When Ta3Ni [Pm-3m, cubic] is calculated with EAM (force field) (remark: without LO-TO splitting), the highest zone-center phonon frequency is 204 cm⁻¹. We ran PBEsol on BInN2 [I-42d] (remark: without LO-TO splitting) and found that its highest zone-center phonon frequency is 824 cm⁻¹.